a (100)-oriented SrPd₂InSi surface (space group P4/nmm, no. 129) (6.5 Å thick layer) was studied in optB88-vdW, where its mean density of states in a window of roughly ±0.2 eV centred on E_F equals 0.513 states/eV per atom.

Within r²SCAN, a (110)-oriented Ti₂WAl surface (space group P4/mmm, no. 123) (9.1 Å thick layer) is found to have a mean density of states in a window of roughly ±0.2 eV centred on E_F of 0.919 states/eV per atom.

Within mBEEF, a (110)-oriented YAu₃Ga₂ surface (space group C2/m, no. 12) (8.5 Å thick layer) is found to have a mean density of states in a window of roughly ±0.2 eV centred on E_F of 0.437 states/eV per atom.

Within rVV10, a (0001)-oriented CoNi₂ surface (space group P3̄m1, no. 164) (18.0 Å thick layer) is found to have a mean density of states in a window of roughly ±0.2 eV centred on E_F of 1.239 states/eV per atom, a spin polarisation in the vicinity of the Fermi level of -74.21 % and a highest spin moment of any atom of 1.697 Bohr magnetons.

SrIrPdGa₂ (space group P4/nmm, no. 129) was studied in DFT-LDA, where its mean density of states in a window of roughly ±0.2 eV centred on E_F equals 0.505 states/eV per atom.

a (001)-oriented Ni₂B surface (space group Pnma, no. 62) (9.3 Å thick layer) was studied in EV93, where its mean density of states in a window of roughly ±0.2 eV centred on E_F equals 0.577 states/eV per atom.

Within r²SCAN, Ta₂CN (space group Cmc2₁, no. 36) is found to have a mean density of states in a window of roughly ±0.2 eV centred on E_F of 0.508 states/eV per atom.

NdCo2As2 (space group I4/mmm) was studied in HSE, where its mean density of states in a window of roughly ±0.2 eV centred on E_F equals 0.277 states/eV per atom, its spin polarisation in the vicinity of the Fermi level equals -17.04 % and its highest spin moment of any atom equals 2.830 Bohr magnetons.

a (110)-oriented Al₄Si surface (space group I4/m, no. 87) (13.2 Å thick layer) was studied in DFT-LDA, where its mean density of states in a window of roughly ±0.2 eV centred on E_F equals 0.410 states/eV per atom.

Within HSE, the (001) surface of CrAl12 (space group Im-3) (7.5 Å film) is found to have a mean density of states in a window of roughly ±0.2 eV centred on E_F of 0.316 states/eV per atom and a highest spin moment of any atom of 3.132 Bohr magnetons.

a (112̄0)-oriented Ti₄GaGeN₂ surface (space group P6̄m2, no. 187) (6.0 Å thick layer) was studied in r²SCAN, where its mean density of states in a window of roughly ±0.2 eV centred on E_F equals 0.553 states/eV per atom.

Within GGA-PBEsol, a (110)-oriented Nb₂CrRu surface (space group P4/mmm, no. 123) (6.6 Å thick layer) is found to have a mean density of states in a window of roughly ±0.2 eV centred on E_F of 1.057 states/eV per atom, a spin polarisation in the vicinity of the Fermi level of -24.85 % and a highest spin moment of any atom of 1.519 Bohr magnetons.

Within vdW-DF2, a (100)-oriented Ru₂Ir₃Co₂ surface (space group C2/m, no. 12) (8.7 Å thick layer) is found to have a mean density of states in a window of roughly ±0.2 eV centred on E_F of 1.371 states/eV per atom, a spin polarisation in the vicinity of the Fermi level of -13.56 % and a highest spin moment of any atom of 1.688 Bohr magnetons.

A sheet of ZrCl (space group P-3m1) (3 layers) was studied in HSE03, where its mean density of states in a window of roughly ±0.2 eV centred on E_F equals 0.510 states/eV per atom.

Within GGA-PBEsol, a (112̄0)-oriented film of Zr₂InN (slab thickness of about 10 Å, indexed in the ordered cell, In atoms nearest the surface replaced with Al) is found to have a mean density of states in a window of roughly ±0.2 eV centred on E_F of 0.474 states/eV per atom.

Within r2SCAN+SOC, a (001)-oriented PbNbF₆ surface (space group Fm3̄m, no. 225) (8.8 Å thick layer) (remark: doubtful: a missing or small moment may come from starting with too little spin, or none) is found to have a mean density of states in a window of roughly ±0.2 eV centred on E_F of 0.955 states/eV per atom.

Within HSE, a (110)-oriented Fe₃Co₂ surface (space group P4/mmm, no. 123) (7.9 Å thick layer) is found to have a mean density of states in a window of roughly ±0.2 eV centred on E_F of 0.228 states/eV per atom, a spin polarisation in the vicinity of the Fermi level of -5.98 % and a highest spin moment of any atom of 3.334 Bohr magnetons.

Within r²SCAN, a (110)-oriented Ca₂ZnGa₆ surface (space group C2/m, no. 12) (10.1 Å thick layer) is found to have a mean density of states in a window of roughly ±0.2 eV centred on E_F of 0.340 states/eV per atom.

Within BEEF-vdW, the (10-10) surface of TiMoC2 (space group R-3m) (3.5 Å film) is found to have a mean density of states in a window of roughly ±0.2 eV centred on E_F of 0.639 states/eV per atom.

Within HSE, a (110)-oriented Fe₄PtNi surface (space group Pmmm, no. 47) (6.2 Å thick layer) is found to have a mean density of states in a window of roughly ±0.2 eV centred on E_F of 0.305 states/eV per atom, a spin polarisation in the vicinity of the Fermi level of -9.09 % and a highest spin moment of any atom of 3.364 Bohr magnetons.

Within DFT-LDA, CaRh₂Al₂ (space group P4/nmm, no. 129) is found to have a mean density of states in a window of roughly ±0.2 eV centred on E_F of 0.375 states/eV per atom.

Within GGA-PBEsol, a (101)-oriented CrIr surface (space group P4/mmm, no. 123) (10.7 Å thick layer) (remark: doubtful) is found to have a mean density of states in a window of roughly ±0.2 eV centred on E_F of 1.085 states/eV per atom, a spin polarisation in the vicinity of the Fermi level of 4.59 % and a highest spin moment of any atom of 0.891 Bohr magnetons.

Within GGA-PBEsol, a (100)-oriented Y₂RuF₂ surface (space group I4/mmm, no. 139) (5.2 Å thick layer) is found to have a mean density of states in a window of roughly ±0.2 eV centred on E_F of 0.877 states/eV per atom.

a (101̄1)-oriented Au₂AgSn₄ surface (space group R3̄m, no. 166) (11.6 Å thick layer) was studied in GGA-PBEsol, where its mean density of states in a window of roughly ±0.2 eV centred on E_F equals 0.431 states/eV per atom.